| formula | case | method | remark | result |
|---|---|---|---|---|
| Ru(0001) slab with an ordered (2×2) overlayer of O adatoms in threefold hcp positions (¼ monolayer) | C atom (bonded to 3 H and C; one of 4 alike) of intact adsorbed SiH3(NiPr2), at a coverage of 0.99/nm² | r2SCAN+rVV10 | at best metastable, as a reacted form is lower | bond length C-H 1.09 Å; bond length C-C 1.53 Å; height above the adsorbate-free surface's top heavy atom 2.7 Å |
| α-cristobalite SiO2(101) surface with 4.9 single silanol groups per nm² | C atom (in CH3; bonded to 3 H, and to Si of the surface) of reacted GaMe (split into GaHO (with OH from the slab, with no bond to the surface) and CH3 (on Si)), at a coverage of 0.61/nm² | r2SCAN+rVV10 | other products may be lower | bond length C-H 1.09 Å; bond length C-Si (to the surface) 1.84 Å; height above the adsorbate-free surface's top heavy atom 0.0 Å |
| bare β-Si3N4(0001) | C atom (bonded to 3 H and N; one of 2 alike) of intact adsorbed HNMe2, coverage 0.67 per nm² | r2SCAN+rVV10 | the surface is metastable, as it has a lower form | bond length C-H 1.09 Å; bond length C-N 1.49 Å; height above the adsorbate-free surface's top heavy atom 2.3 Å |
| TiN(111), with a full layer of O in the places of the next N, and H on one O in three | C atom (bonded to H and 2 C) of intact adsorbed hexafluoroacetylacetone (enol), coverage 1.08 per nm² | r2SCAN+rVV10 | an idealized termination; a bond of the surface opens | bond length C-H 1.08 Å; shortest bond length C-C 1.34 Å; longest bond length C-C 1.46 Å; height above the adsorbate-free surface's top heavy atom 3.0 Å |
| Ir(111) surface with a 1/4 ML (2×2) oxygen overlayer in fcc hollow sites | C atom (bonded to H, C and N, and to Ir of the surface) of intact adsorbed pyrrole, at a coverage of 0.98/nm² | r2SCAN+rVV10 | a bond of the surface opens | bond length C-H 1.08 Å; bond length C-C 1.42 Å; bond length C-N 1.46 Å; bond length C-Ir (to the surface) 2.16 Å; height above the adsorbate-free surface's top heavy atom 0.9 Å |
| amorphous HfO2 surface at a coverage of 6.7 OH per nm² | C atom (bonded to H, C and N; 0.5 Å below the adsorbate-free surface's top heavy atom) of intact adsorbed imidazole, at a coverage of 0.84/nm² | r2SCAN+rVV10 | one small patch, and a learned potential made the glass | bond length C-H 1.08 Å; bond length C-C 1.37 Å; bond length C-N 1.38 Å |
| bare Si(100), with buckled dimers (p(2×2)) | C atom (in C4H10N; bonded to 2 H, N and C; one of 2 alike) of reacted SiH3(NEt2) (split into SiH3 (on Si) and C4H10N (on Si)), coverage 0.85 per nm² | r2SCAN+rVV10 | other products may be lower | bond length C-H 1.10 Å; bond length C-N 1.46 Å; bond length C-C 1.52 Å; height above the adsorbate-free surface's top heavy atom 1.8 Å |
| amorphous InGaZnO4 surface at a coverage of 6.9 OH per nm² | C atom (bonded to H and 2 C; one of 3 alike) of intact adsorbed pyridine, at a coverage of 0.86/nm² | r2SCAN+rVV10 | one small patch, and a learned potential made the glass; the surface is metastable, as it has a lower form; a bond of the surface opens | bond length C-H 1.08 Å; shortest bond length C-C 1.38 Å; longest bond length C-C 1.39 Å; height above the adsorbate-free surface's top heavy atom 1.9 Å |
| Mo(110) surface with a 1/2 ML (2×1) oxygen overlayer in threefold sites | C atom (bonded to 3 H and In; C-In 2.18 Å; one of 2 alike) of intact adsorbed InMe3, at a coverage of 0.89/nm² | r2SCAN+rVV10 | at best metastable, as a reacted form is lower | bond length C-H 1.09 Å; height above the adsorbate-free surface's top heavy atom 2.4 Å |
| clean Si-Co-Si trilayer-terminated CoSi2(111) | C atom (bonded to 3 H and C; one of 2 alike) of intact adsorbed iPrOH, at a coverage of 0.91/nm² | r2SCAN+rVV10 | - | bond length C-H 1.09 Å; bond length C-C 1.51 Å; height above the adsorbate-free surface's top heavy atom 3.6 Å |
| clean NiAl(110) | C atom (bonded to H and 2 C, and to Ni of the surface; one of 2 alike) of intact adsorbed thiophene, at a coverage of 1.08/nm² | r2SCAN+rVV10 | - | bond length C-H 1.09 Å; shortest bond length C-C 1.41 Å; longest bond length C-C 1.48 Å; bond length C-Ni (to the surface) 2.09 Å; height above the adsorbate-free surface's top heavy atom 1.9 Å |
| gaseous methanethiol (MeSH) | C atom (bonded to 3 H and S), free gas-phase molecule | r2SCAN+rVV10 | - | bond length C-H 1.09 Å; bond length C-S 1.81 Å |
| amorphous Al2O3 surface at a coverage of 7.2 OH per nm² | C atom (bonded to 3 H and C) of intact adsorbed butanal, at a coverage of 0.90/nm² | r2SCAN+rVV10 | one small patch, and a learned potential made the glass; the surface is metastable, as it has a lower form | bond length C-H 1.09 Å; bond length C-C 1.53 Å; height above the adsorbate-free surface's top heavy atom 1.1 Å |
| gaseous propane (C3H8) | C atom (bonded to 2 H and 2 C), isolated molecule | r2SCAN+rVV10 | - | bond length C-H 1.09 Å; bond length C-C 1.52 Å |
| bare Ge(100), with buckled dimers (p(2×2)) | C atom (in CH3; bonded to 3 H, and to Ge of the surface) of reacted AlMe3 (split into C2H6Al (on Ge) and CH3 (on Ge)), coverage 0.78 per nm² | r2SCAN+rVV10 | other products may be lower | bond length C-H 1.09 Å; bond length C-Ge (to the surface) 1.97 Å; height above the adsorbate-free surface's top heavy atom 1.4 Å |
| bare AlN(10-10) | C atom (in C3H9Si; bonded to 3 H and Si; one of 2 alike) of reacted SiMe3Cl (split into C3H9Si (on Al and N) and Cl (on Al)), coverage 1.08 per nm² | r2SCAN+rVV10 | other products may be lower | bond length C-H 1.09 Å; bond length C-Si 1.87 Å; height above the adsorbate-free surface's top heavy atom 2.8 Å |
| ZrO2(-111) (monoclinic, hydroxylated, bridging OH at 4.5 nm⁻²) | C atom (in C5H6OZr; bonded to H, 2 C and Zr; one of 5 alike) of the adsorbed product of the step (O)2Zr(C5H5)(NMe2)* + H2O → (O)2Zr(C5H5)(OH)* + HNMe2 (earlier: ZrCp(NMe2)3 binds at O-H and loses NMe2 as HNMe2, then the grafted group loses NMe2 as HNMe2 to another O-H), at a coverage of 0.75/nm² | r2SCAN+rVV10 | the product may have lower forms | bond length C-H 1.08 Å; shortest bond length C-C 1.41 Å; longest bond length C-C 1.42 Å; bond length C-Zr 2.59 Å; height above the adsorbate-free surface's top heavy atom 2.8 Å |
| uncovered, distorted (100) face of TaN in its cubic phase | C atom (in C3H9Si; bonded to 3 H and Si; C-Si 1.92 Å) of reacted SiMe3(NHSiMe3) (split into C3H10NSi (on Ta) and C3H9Si (on Ta)), at a coverage of 0.65/nm² | r2SCAN+rVV10 | the thin slab distorts; the surface is metastable, as it has a lower form; other products may be lower | bond length C-H 1.10 Å; height above the adsorbate-free surface's top heavy atom 2.2 Å |
| bare W(110) | C atom (bonded to H and 2 C, and to 2 W of the surface) of intact adsorbed Ru(EtCp)2, coverage 0.88 per nm² | r2SCAN+rVV10 | partly dissociated, with a bond stretched by over 18% | bond length C-H 1.17 Å; shortest bond length C-C 1.49 Å; longest bond length C-C 1.51 Å; shortest bond length C-W (to the surface) 2.30 Å; longest bond length C-W (to the surface) 2.40 Å; height above the adsorbate-free surface's top heavy atom 1.9 Å |
| gaseous ethanethiol (EtSH) | C atom (bonded to 2 H, C and S), free gas-phase molecule | r2SCAN+rVV10 | - | bond length C-H 1.09 Å; bond length C-C 1.52 Å; bond length C-S 1.82 Å |
| H/Si0.5Ge0.5(100)-(2×1) with two H per dimer, one on each atom | C atom (in C2H5Zn; bonded to 3 H and C) of reacted ZnEt2 (split into C2H5Zn (on Ge) and C2H5 (on Si)), at a coverage of 0.82/nm² | r2SCAN+rVV10 | one random arrangement of the alloy; other products may be lower | bond length C-H 1.09 Å; bond length C-C 1.53 Å; height above the adsorbate-free surface's top heavy atom 4.8 Å |
| gaseous bis(cyclopentadienyl)magnesium (MgCp2) | C atom (bonded to H, 2 C and Mg; one of 10 alike), free gas-phase molecule | r2SCAN+rVV10 | - | bond length C-H 1.08 Å; bond length C-C 1.42 Å; bond length C-Mg 2.32 Å |